{"compound": "Li5CuO4", "space_group": "C2/m", "system": "neutral Li-on-Cu antisite, 40-atom cell", "method": "PBEsol+SOC", "calculated max. energy gap near EF [eV]": 2.248, "calculated E_gap (HOMO-LUMO) [eV]": 0.215}
{"compound": "SrNi6P2", "space_group": "P4/mmm", "system": "neutral Ni vacancy (12-fold site), 36-atom cell", "method": "PBEsol+DMFT", "maximum dynamically screened moment of a d shell in the paramagnetic state [μB]": 0.446, "largest instantaneous d-electron local moment [μB]": 1.047}
{"compound": "fergusonite LuNbO4", "space_group": "C2/c", "system": "Br substituting for O (4-fold site), 1 in 16", "method": "HSE06 hybrid DFT", "calculated max. energy gap near EF [eV]": 3.058, "calculated E_gap (HOMO-LUMO) [eV]": 1.714, "total spin moment per cell [μB]": 1, "largest on-site spin moment [μB]": 0.482}
{"compound": "Sc3As2S", "space_group": "Immm", "system": "(010) surface, 10.7 Å film", "method": "r2SCAN meta-GGA", "workfunction [eV]": 3.47}